We ran r²SCAN+rVV10 on AuSbTe2 [R-3m] and found that its ωp is 6.69 eV, its RMS Fermi velocity is 12.1 ×10⁵ m/s, its λ × ρ0 is 13.6 ×10⁻¹⁶ Ω m², its lowest free-carrier plasma energy is 6.59 eV, its ωp,max is 6.90 eV and its best-axis ρλ is 13.0 ×10⁻¹⁶ Ω m².
We ran r²SCAN on GaNbLa [P4/nmm, No. 129] and found that its ωp is 3.45 eV, its RMS Fermi velocity is 4.62 ×10⁵ m/s, its λ × ρ0 is 20.4 ×10⁻¹⁶ Ω m², its lowest free-carrier plasma energy is 1.97 eV, its ωp,max is 3.99 eV and its best-axis ρλ is 16.1 ×10⁻¹⁶ Ω m².
We ran r²SCAN on Ag2Zn6Ga3 [P-1] and found that its ωp is 6.99 eV, its RMS Fermi velocity is 10.9 ×10⁵ m/s, its λ × ρ0 is 11.7 ×10⁻¹⁶ Ω m², its lowest free-carrier plasma energy is 6.00 eV, its ωp,max is 7.61 eV and its best-axis ρλ is 9.58 ×10⁻¹⁶ Ω m².
We ran r²SCAN on Ca4Al3Ge [Pmm2] and found that its ωp is 3.07 eV, its RMS Fermi velocity is 4.13 ×10⁵ m/s, its λ × ρ0 is 24.1 ×10⁻¹⁶ Ω m², its lowest free-carrier plasma energy is 1.95 eV, its ωp,max is 4.15 eV and its best-axis ρλ is 15.4 ×10⁻¹⁶ Ω m².
When ScRh2PdB [P4/mmm] is calculated with r²SCAN, the ωp is 1.52 eV, the RMS Fermi velocity is 5.59 ×10⁵ m/s, the λ × ρ0 is 120 ×10⁻¹⁶ Ω m², the lowest free-carrier plasma energy is 1.02 eV, the ωp,max is 1.72 eV and the best-axis ρλ is 93.8 ×10⁻¹⁶ Ω m².
We ran r²SCAN on TiMnCo2Rh2Al2 [P-4m2] and found that its ωp is 2.26 eV, its RMS Fermi velocity is 3.87 ×10⁵ m/s, its λ × ρ0 is 39.9 ×10⁻¹⁶ Ω m², its lowest free-carrier plasma energy is 1.55 eV, its ωp,max is 2.55 eV and its best-axis ρλ is 32.2 ×10⁻¹⁶ Ω m².
When Al4Au2Sc3 [C2/m, No. 12] is calculated with r²SCAN, the ωp is 3.43 eV, the RMS Fermi velocity is 3.81 ×10⁵ m/s, the λ × ρ0 is 17.3 ×10⁻¹⁶ Ω m², the lowest free-carrier plasma energy is 2.87 eV, the ωp,max is 4.15 eV and the best-axis ρλ is 12.7 ×10⁻¹⁶ Ω m².
We ran r²SCAN on Ga2Ca3Ge3 [Cmcm, No. 63] and found that its ωp is 2.67 eV, its RMS Fermi velocity is 4.08 ×10⁵ m/s, its λ × ρ0 is 30.6 ×10⁻¹⁶ Ω m², its lowest free-carrier plasma energy is 1.99 eV, its ωp,max is 3.03 eV and its best-axis ρλ is 23.8 ×10⁻¹⁶ Ω m².
When AlCo8Sc3 [R3m, No. 160] is calculated with r²SCAN, the ωp is 3.02 eV, the RMS Fermi velocity is 2.09 ×10⁵ m/s, the λ × ρ0 is 13.8 ×10⁻¹⁶ Ω m², the lowest free-carrier plasma energy is 2.96 eV, the ωp,max is 3.14 eV and the best-axis ρλ is 13.5 ×10⁻¹⁶ Ω m².
We ran r²SCAN on ZnRh5Ca2B2 [P4/mbm, No. 127] and found that its ωp is 4.17 eV, its RMS Fermi velocity is 5.36 ×10⁵ m/s, its λ × ρ0 is 15.8 ×10⁻¹⁶ Ω m², its lowest free-carrier plasma energy is 3.03 eV, its ωp,max is 5.82 eV and its best-axis ρλ is 8.25 ×10⁻¹⁶ Ω m².
We ran r²SCAN on TiCr2Se4 [C2/m, No. 12] and found that its ωp is 0.66 eV, its RMS Fermi velocity is 1.82 ×10⁵ m/s, its λ × ρ0 is 225 ×10⁻¹⁶ Ω m², its lowest free-carrier plasma energy is 0.51 eV, its ωp,max is 0.74 eV and its best-axis ρλ is 178 ×10⁻¹⁶ Ω m².
When Ag4S2F [Cmcm, No. 63] is calculated with r²SCAN, the ωp is 2.84 eV, the RMS Fermi velocity is 4.93 ×10⁵ m/s, the λ × ρ0 is 32.0 ×10⁻¹⁶ Ω m², the lowest free-carrier plasma energy is 0.66 eV, the ωp,max is 4.75 eV and the best-axis ρλ is 11.6 ×10⁻¹⁶ Ω m².
We ran r²SCAN on Pt3RhSc3 [R-3, No. 148] and found that its ωp is 3.32 eV, its RMS Fermi velocity is 3.92 ×10⁵ m/s, its λ × ρ0 is 19.1 ×10⁻¹⁶ Ω m², its lowest free-carrier plasma energy is 2.85 eV, its ωp,max is 3.53 eV and its best-axis ρλ is 17.1 ×10⁻¹⁶ Ω m².
We ran r²SCAN on AcSrK2O4 [P2/m, No. 10] and found that its ωp is 0.61 eV, its RMS Fermi velocity is 0.81 ×10⁵ m/s, its λ × ρ0 is 118 ×10⁻¹⁶ Ω m², its lowest free-carrier plasma energy is 0.42 eV, its ωp,max is 0.74 eV and its best-axis ρλ is 85.7 ×10⁻¹⁶ Ω m².
We ran r²SCAN on CaMgPdGe2 [I-4m2] and found that its ωp is 4.40 eV, its RMS Fermi velocity is 7.42 ×10⁵ m/s, its λ × ρ0 is 19.5 ×10⁻¹⁶ Ω m², its lowest free-carrier plasma energy is 4.08 eV, its ωp,max is 4.55 eV and its best-axis ρλ is 18.5 ×10⁻¹⁶ Ω m².
We ran r²SCAN on UPtSn [P-62m] and found that its ωp is 1.82 eV, its RMS Fermi velocity is 2.41 ×10⁵ m/s, its λ × ρ0 is 37.5 ×10⁻¹⁶ Ω m², its lowest free-carrier plasma energy is 1.77 eV, its ωp,max is 1.92 eV and its best-axis ρλ is 31.4 ×10⁻¹⁶ Ω m².